tetragonal InPt7Sb2 (space group #139)
functional: r2SCAN
mean interband ε2 from 800 to 2500 nm: 44

triclinic Cl6S8W (space group #2)
functional: r2SCAN+rVV10
bulk over shear modulus: 1.54
longitudinal sound speed: 2.78 km/s
transverse sound speed: 1.64 km/s
mean sound speed: 1.81 km/s
Debye temperature: 184 K
minimum lattice thermal conductivity: 0.39 W/(m K)

monoclinic C4H4ILiO5 (space group #14)
functional: r2SCAN+rVV10
energy above hull: 177 meV/atom
cohesive energy: 4.71 eV/atom
density: 2.44 g/cm³
formation energy with spin-orbit coupling: -0.874 eV/atom

monoclinic C6NbTi5 (space group #12)
functional: r2SCAN
unscreened plasma energy of free electrons: 4.65 eV
least unscreened plasma energy over polarisations: 4.57 eV
lowest plasmon: 12.34 eV
sunlight absorbed by an opaque piece: 51 %
daylight through a 10 nm film: 25 %
width of hyperbolic range: 0.00 eV